{"formula": "Ti-Mo-In compound TiMo4In", "sg": "F-43m", "case": "at the lattice parameters of TiFe4In", "xc": "AM05", "N(E) within ~0.2 eV of EF [states/eV per atom]": 0.693}
{"formula": "Rh-Ni-Al compound RhNiAl2", "sg": "Pmma", "xc": "DFT (r2SCAN)", "N(E) within ~0.2 eV of EF [states/eV per atom]": 0.429}
{"formula": "Co-Pd-Ni compound Co5PdNi2", "sg": "R3m", "case": "external pressure of 5 GPa", "xc": "DFT (r2SCAN)", "N(E) within ~0.2 eV of EF [states/eV per atom]": 0.883, "spin polarization near EF [%]": -68.64, "maximum site-projected spin moment [Bohr magnetons]": 1.982}
{"formula": "MnCo5Sb", "sg": "P4/mmm", "xc": "DFT (r2SCAN)", "remark": "doubtful: it relaxed to a cell whose proportions differ from the given one's by over 8%", "N(E) within ~0.2 eV of EF [states/eV per atom]": 0.734, "spin polarization near EF [%]": -48.14, "maximum site-projected spin moment [Bohr magnetons]": 3.463, "orbital magnetic moment of the most magnetic element [Bohr magnetons]": 0.012}
{"formula": "cupric oxide", "sg": "P63mc", "xc": "DFT (LDA)", "N(E) within ~0.2 eV of EF [states/eV per atom]": 1.186}
{"formula": "CaY2GaO (calcium yttrium gallium oxide)", "sg": "P4/mmm", "xc": "DFT (LDA)", "N(E) within ~0.2 eV of EF [states/eV per atom]": 0.370}
{"formula": "Ir2Ge3", "sg": "C2/c", "case": "on the lattice of Co2Ge3", "xc": "LAK", "N(E) within ~0.2 eV of EF [states/eV per atom]": 0.195}
{"formula": "URh5Al2", "sg": "I4/mmm", "xc": "r²SCAN-L", "N(E) within ~0.2 eV of EF [states/eV per atom]": 0.783}
{"formula": "Fe-Ir-Al compound FeIr4Al3", "sg": "P4/mmm", "xc": "hybrid DFT (HSE06)", "N(E) within ~0.2 eV of EF [states/eV per atom]": 0.170, "spin polarization near EF [%]": 28.81, "Hill-averaged shear modulus GH [GPa]": 118.0, "polycrystalline Young's modulus (Hill) [GPa]": 306.4, "C11 [GPa]": 430.2, "C12 [GPa]": 143.7}
{"formula": "Pd-Pt-Sn compound Pd2PtSn4", "sg": "C2/m", "case": "at the lattice parameters of Pd2NiSn4", "xc": "optPBE-vdW", "N(E) within ~0.2 eV of EF [states/eV per atom]": 0.374}
{"formula": "MoPtPdSi3 (molybdenum platinum palladium silicide)", "sg": "P4mm", "case": "external pressure of 20 GPa", "xc": "DFT (PBEsol)", "N(E) within ~0.2 eV of EF [states/eV per atom]": 0.620}
{"formula": "Fe-Au-Pd-Ni compound Fe2AuPdNi4", "sg": "P4/mmm", "xc": "hybrid DFT (HSE06)", "N(E) within ~0.2 eV of EF [states/eV per atom]": 0.266, "spin polarization near EF [%]": -39.90, "maximum site-projected spin moment [Bohr magnetons]": 3.562}
{"formula": "L12 TiIr3", "xc": "HISS", "N(E) within ~0.2 eV of EF [states/eV per atom]": 0.410, "⟨vF⟩ [10⁵ m/s]": 6.207}
{"formula": "Ta2GeSeTe", "sg": "P3m1", "xc": "BEEF-vdW", "N(E) within ~0.2 eV of EF [states/eV per atom]": 0.349}
{"formula": "Co5Ge2Si3", "sg": "P2/m", "xc": "DFT (PBEsol)", "N(E) within ~0.2 eV of EF [states/eV per atom]": 0.587, "spin polarization near EF [%]": -13.20, "maximum site-projected spin moment [Bohr magnetons]": 0.467}
{"formula": "LaB4C4", "sg": "P-6m2", "xc": "MS2", "N(E) within ~0.2 eV of EF [states/eV per atom]": 0.407}